Computed values

Compound  Space group  Functional  Remark  Result
TiNb4Si2Sb  C2/m, #12  r2SCAN meta-GGA  -  ρ 7.30 g/cm3; cohesive energy (E_coh) 5.95 eV atom⁻¹; electronic density of states at the Fermi level N(E_F) 0.503 per eV per atom
PbGe24Si11O72  P1, #1  r2SCAN meta-GGA  -  calculated bandgap energy 3.26 eV
LiCu4Cd10Ga5S20  P2  r2SCAN meta-GGA  -  ΔH_f -0.79 eV atom⁻¹
Cs2CaCl4 (001)  Pbam, #55  r2SCAN meta-GGA  -  specific surface energy 0.18 J/m^2
La2OS2  R-3m, #166  G0W0 from r²SCAN (with r²SCAN's spin-orbit coupling added)  -  smallest direct bandgap in single-shot GW (G₀W₀) with spin–orbit effects 4.37 eV; calculated E_g,dir − E_g (G0W0+SOC) 0.00 eV
Ba2PbTiO6  Pc  r2SCAN meta-GGA  no self-trapped carrier was found  stabilization energy due to electron self-trapping 0.00 eV
Ni2Pd5 (0001)  P-3, #147  r2SCAN meta-GGA  -  workfunction 4.74 eV
NaHf2NS2  P-3m1  r2SCAN meta-GGA  -  net spin moment 0.00 Bohr magnetons per atom
Ge2SiN4  P21/m  HSE06 hybrid DFT  -  calculated bandgap energy 4.49 eV
CsBa3(CN2)(N3)F4  Cmme, #67  G0W0 from r²SCAN  -  calculated G₀W₀ quasiparticle band gap 5.62 eV
RhCu3H  P3m1, #156  r2SCAN meta-GGA  -  ρ 9.56 g/cm3; decomposition energy (negative if stable) 53 meV per atom; cohesive energy (E_coh) 3.85 eV atom⁻¹; electronic density of states at the Fermi level N(E_F) 0.38 per eV per atom
ScGa2  Imma  r2SCAN meta-GGA  -  K_0 90 GPa